[RPBE] fcc Cu Σ7(111) twist GB with a solute H atom, one solute atom per 1.16 nm² (remark: only its sign in r2SCAN was checked against measurements): Rice-Wang change in the work of separation per solute atom (negative if embrittling) (solute at its most stable site on either fracture surface) = -0.53 eV
[r²SCAN] fcc Rh Σ3(111)[1-10] symmetrical tilt grain boundary with Ag solute, one solute atom per 0.75 nm² (remark: only its sign was checked against measurements; the host has moments that may be an artifact): Rice-Wang change in the work of separation per solute atom (negative if embrittling) (solute at its most stable site on either fracture surface) = -0.98 eV, change in the work of separation per area (solute at its most stable site on either fracture surface) = -0.21 J/m²